Computed values

AsCuGeS (R3m), (11-20) surface, 3.8 Å thin film by r2SCAN+SOC -> computed band-gap energy 1.22 eV
NiRh2Zn3 (P-3m1) by GGA-PBEsol -> formation energy from the elements -0.35 eV atom⁻¹
N2ScZr (R-3m), arsenic atom occupying a nitrogen lattice site, sublattice concentration 1/14 by r2SCAN meta-GGA -> ΔE_sub 4.52 eV
CaSi3 (I4/mmm), As substituting for Si (site 2 of 2), 1 in 48 by DFT-LDA (remark: doubtful: it includes the strain energy of another functional's geometry) -> ΔE_sub -0.36 eV